When gas-phase protolytic ligand exchange between ReF6 and CH3CH(CH3)OH forming Re(CH3CH(CH3)O)F5 and HF is calculated with transition-state theory with Eckart tunneling on PW6B95-D3(BJ)//ωB97X-D3(BJ) (remark: the same calculation in ωB97M-V missed its lab check on rates; strong spin-orbit coupling is left out), the log10 of the bimolecular rate constant in cm³/(molecule·s) at 100 °C (high-pressure limit) is -19.9, the log10 of the bimolecular rate constant in cm³/(molecule·s) at 200 °C (high-pressure limit) is -19.0, the log10 of the bimolecular rate constant in cm³/(molecule·s) at 300 °C (high-pressure limit) is -18.4 and the log10 of the bimolecular rate constant in cm³/(molecule·s) at 400 °C (high-pressure limit) is -17.9.